DFT-r2SCAN predicts that BaMgPd2Ga2 (P-3m1) has a calculated band gap of 0.0 eV.

r²SCAN+rVV10 predicts that CsTl2PbBr5 (Immm) has an electron density of states mass of 0.78 m_e, an effective density of conduction states at 300 K of 1.7e+19 per cm³, a distance to the next conduction band of 0.43 eV, a hole mass of 0.48 m_e, a hole density of states mass of 0.92 m_e and an effective density of valence states at 300 K of 2.2e+19 per cm³.

DFT-r2SCAN predicts that cubic SrCaZnIn (F-43m, no. 216) has a bulk modulus of 33 GPa.

r²SCAN+rVV10 gives trigonal TlCdPuCl6 (P-31c, no. 163) an electron density of states mass of 15 m_e, an effective density of conduction states at 300 K of 1.5e+21 per cm³, a distance to the next conduction band of its spin of 0.00 eV, a distance to the conduction bottom of the other spin of 1.51 eV, a hole density of states mass of 24 m_e and an effective density of valence states at 300 K of 3e+21 per cm³.

r²SCAN+U predicts that orthorhombic Ba2TiTaO6 (Immm, no. 71) has a mean electron mass of 0.66 electron masses.

r²SCAN+rVV10 gives orthorhombic CsAu2PS4 (I222, no. 23) an energy above hull of 41 meV/atom, a cohesive energy of 3.56 eV/atom, a density of 5.32 g/cm³ and a formation energy with spin-orbit coupling of -0.516 eV/atom.

DFT-r2SCAN gives tetragonal ZrSb4O12 (I4/mmm, no. 139) a calculated least direct gap of 2.07 eV and a calculated band gap with spin-orbit coupling of 2.01 eV.

r²SCAN+rVV10 predicts that NaSr2InCl6 (R3) has a mean electron mass of 1.20 electron masses.